r²SCAN predicts that cubic KGdPt₄ [F4̄3m] has a magnetic moment per atom of 1.2 μ_B/atom.
GGA-PBE gives glaserite-type K₃ScV₂O₈ a magnetic moment per atom of 0.0 μ_B/atom.